Crystal  Space group  Case  Method  Ionization energy [eV]
monoclinic PdCuBr6  C2/m, monoclinic  free-standing 2D crystal, 1-layer slab  rVV10  6.37